| formula | symmetry | system | method | result |
|---|---|---|---|---|
| AgNiF3 | Cmcm | (001) surface, ending in half a plane of AgF over F | r2SCAN+U | filled surface states above valence top 0.31 eV; tensile surface stress averaged over directions 0.1 N/m |
| Ba2 Cr1 O4 | Pnma | V<sub>O</sub><sup>0</sup>, site 8d at 0.19 0.0 0.65, O-rich | r2SCAN+U | change of net moment 0.0 μB |